Simulation summary

crystal; space group; theory; result
ZrLa3As4; Cmmm, #65; r2SCAN+rVV10; "minimum Zr–As interatomic distance 2.83 Å; minimum La–As interatomic distance 2.99 Å"
Ga6MgCa5; Immm, #71; r²SCAN; "absorption cross section per unit volume of a small sphere in water from 400 to 700 nm 22 μm²/μm³; absorption cross section per unit volume of a small sphere in water from 700 to 1350 nm 3.8 μm²/μm³"